DFT results

[DFT-r2SCAN] K2ZrO3 (Pnma): D_calc = 3.38 g/cm3, energy relative to competing phases = 6 meV/atom, cohesive energy (E_coh) = 5.33 eV atom⁻¹ [experiment: density 3.3 g/cm³ (single crystal, X-ray density, X-ray diffraction)]
[r2SCAN+rVV10] Fe3Al2Ge (P63/mmc): D_calc = 6.27 g/cm3, energy relative to competing phases = 41 meV/atom, cohesive energy (E_coh) = 4.54 eV atom⁻¹, density of states at the Fermi energy = 0.33 per eV per atom
[DFT-r2SCAN] WAlSi (P3212): D_calc = 9.34 g/cm3, energy relative to competing phases = 0 meV/atom, cohesive energy (E_coh) = 5.66 eV atom⁻¹, density of states at the Fermi energy = 0.49 per eV per atom
[r2SCAN+rVV10] Ni4Au2Si7 (C2/m): D_calc = 7.71 g/cm3, energy relative to competing phases = -1 meV/atom, cohesive energy (E_coh) = 5.03 eV atom⁻¹, density of states at the Fermi energy = 0.14 per eV per atom
[r2SCAN+rVV10] Ag2HgSnSeS3 (P1): D_calc = 5.96 g/cm3, energy relative to competing phases = 26 meV/atom, cohesive energy (E_coh) = 3.10 eV atom⁻¹
[DFT-r2SCAN] CuPt-ordered GaAlAs2: D_calc = 4.48 g/cm3, energy relative to competing phases = 3 meV/atom, cohesive energy (E_coh) = 3.58 eV atom⁻¹
[r2SCAN+rVV10] NaCl-type SnSb: D_calc = 7.02 g/cm3, energy relative to competing phases = 6 meV/atom, cohesive energy (E_coh) = 3.14 eV atom⁻¹, density of states at the Fermi energy = 0.37 per eV per atom [experiment: density 6.94 g/cm³ (B1)]
[DFT-r2SCAN] SrSi2 (P4332): D_calc = 3.41 g/cm3, energy relative to competing phases = -30 meV/atom, cohesive energy (E_coh) = 4.13 eV atom⁻¹, density of states at the Fermi energy = 0.10 per eV per atom [experiment: density 3.35 g/cm³ (cubic)]
[DFT-r2SCAN] NbSi (Cmcm): D_calc = 6.55 g/cm3, energy relative to competing phases = 40 meV/atom, cohesive energy (E_coh) = 6.15 eV atom⁻¹, density of states at the Fermi energy = 0.51 per eV per atom
[DFT-r2SCAN] Na2UTiO6 (P21/c): D_calc = 5.83 g/cm3, energy relative to competing phases = 25 meV/atom, cohesive energy (E_coh) = 5.89 eV atom⁻¹
[DFT-r2SCAN] TaVI6 (P-31m): D_calc = 5.30 g/cm3, energy relative to competing phases = 14 meV/atom, cohesive energy (E_coh) = 3.18 eV atom⁻¹
[DFT-r2SCAN] Hf2AlSi2 (Immm): D_calc = 8.81 g/cm3, energy relative to competing phases = 15 meV/atom, cohesive energy (E_coh) = 5.80 eV atom⁻¹, density of states at the Fermi energy = 0.39 per eV per atom